C2H8FN4O4P (Cc, No. 9) (at 4.5 GPa) was studied in HSE06+D3(BJ), where its computed band gap equals 6.49 eV.
Ge3Si6C5 (R3m, No. 160) (at 2 GPa) was studied in r2SCAN+rVV10, where its change in volume equals -1.699 %.
Sn2NiF6 (P-3, No. 147) (ferromagnetic (0001) sheets with alternating magnetization) was studied in B3LYP, where its magnetic moment equals 0.00 μB/atom.
Within SOGGA, CoIr6Al (P4/mmm) is found to have a computed band gap of 0.00 eV.
Within PBEsol, Cs3NaO8 (C2/m, No. 12) is found to have a lowest optical phonon at the zone centre (negative if imaginary) of 40.35 cm⁻¹.
Within r²SCAN, Au2ZnSiS3Te (Cm, No. 8) (remark: doubtful: it includes the strain energy of another functional's geometry) is found to have a formation energy of -0.30 eV/atom.
Within LDA, N (Immm) (at 1.5 GPa) (remark: doubtful: it relaxed to a cell whose proportions differ from the given one's by over 8%) is found to have a volume of 14.3 Å³/atom.
Within PBEsol, Rb2UBr6 (Fm-3m) (+4.5% biaxial strain in the (001) plane) is found to have a largest spin moment on one atom of 1.919 μB, an energy relative to the unstrained cell of 5.267 meV/atom and a mean in-plane stress, positive in tension of 0.495 GPa.
Within WC, Mg3Zn3S2Se4 (P3m1, No. 156) is found to have a computed smallest direct gap of 1.853 eV.
Pt3Ag5 (R-3m, No. 166) was studied in EAM (force field), where its elastic constant C44 equals 42.95 GPa, its Poisson's ratio (Hill average) equals 0.362, its longitudinal speed of sound in a polycrystal equals 4.003 km/s, its transverse speed of sound in a polycrystal equals 1.860 km/s and its elastic Debye temperature equals 250.0 K.
C4H7BrClNS2 (Cc, No. 9) was studied in B3LYP, where its computed smallest direct gap equals 3.901 eV.
cubic SrTiO3 (Pm-3m, No. 221) (+4.5% [001]/[110] shear strain) was studied in OFR2, where its hole mass (harmonic mean over directions) equals 1.164 m_e, its median energy of the optical transitions equals 5.633 eV, its energy relative to the unstrained cell equals 8.745 meV/atom and its shear stress equals 5.253 GPa.
Within HISS, TiCo2Ge (P4/mmm, No. 123) (remark: doubtful: a missing or small moment may come from starting with too little spin, or none) is found to have a density of states within about 0.4 eV of the Fermi level of 0.366 states/eV per atom.
Within EAM (force field), CoPd5 (C2/m, No. 12) is found to have a bulk modulus of 204 GPa.
Al2SnSe (I-42d, No. 122) was studied in DD-r2SCANH, where its computed band gap equals 1.67 eV.
Zr8Rh (I4/mmm, No. 139) was studied in MACE-MPA-0 (machine-learned potential), where its volume equals 21.9 Å³/atom.
WMoRuCo5 (C2, No. 5) (uniaxially strained by -2.4% along [010]) was studied in r²SCAN, where its volume equals 11.6 Å³/atom.
Co4Ag3 (R-3m) (+1.5% uniaxial strain along [11-20], other dimensions held) was studied in PET-OMat-S (machine-learned potential), where its energy relative to the unstrained cell equals 1.994 meV/atom and its uniaxial stress, positive in tension equals 2.974 GPa.
Within PET-OMat-S (machine-learned potential), BaCuAg2In (I4mm, No. 107) (uniaxially strained by -1.5% along [001]) is found to have an energy relative to the unstrained cell of 0.491 meV/atom and a uniaxial stress, positive in tension of -0.416 GPa.
Within PBEsol, Zn2Cd2S2SeTe (Ama2, No. 40) is found to have a median energy of the optical transitions of 4.859 eV and an energy relative to the C2 order of 17.21 meV/atom.
Within MS-PBEl, CoPtIr2Ge2Si6 (Pm) (-1% biaxial strain in the (001) plane) is found to have a density of states within about 0.4 eV of the Fermi level of 0.281 states/eV per atom.
Within rev-vdW-DF2, FeWCl7 (P1, No. 1) is found to have a largest spin moment on one atom of 3.413 μB.
Within PET-OMat-S (machine-learned potential), In3Ag2Co2Sb3 (P3m1) (-2.4% uniaxial strain along [1-100]) is found to have an energy relative to the unstrained cell of 2.319 meV/atom and a uniaxial stress, positive in tension of -1.339 GPa.
Within PBEsol+D3(BJ), SnTe2 (P-3m1) (remark: doubtful: it includes the strain energy of another functional's geometry) is found to have a formation energy of -0.14 eV/atom.
Within PBEsol, HgCd6S7 (R3m, No. 160) is found to have a formation energy of -0.56 eV/atom.
Within HSE06, CsMoSeO6 (P312, No. 149) (remark: doubtful: it includes the strain energy of another functional's geometry) is found to have a formation energy of -1.34 eV/atom.
IrB2 (Pmmn, No. 59) (at 10 GPa) was studied in r²SCAN, where its volume equals 9.3 Å³/atom.
SnCl3Br (Pmn21, No. 31) was studied in HSE06+D3(BJ), where its computed band gap equals 4.20 eV.
Pd2Co3Pt2Ni (I-4m2, No. 119) (in the unit cell of Fe2Co3Pt2Ni) was studied in HSE06, where its magnetic moment equals 1.12 μB/atom.
Within GW (G0W0@PBE), SrNiSeO6 (P312) (on the lattice of SrNiTeO6) is found to have a computed band gap of 2.13 eV.
Within r²SCAN, CaRh3Sn2 (P6/mmm, No. 191) (in the unit cell of CaRh3Ge2) is found to have a mean distance to the nearest neighbour of 2.600 Å and a mean distance from the Sn site to its 6 nearest neighbours of 2.469 Å.
Within TPSS, K2SF2Cl4 (I4/mmm, No. 139) is found to have a formation energy of -1.33 eV/atom.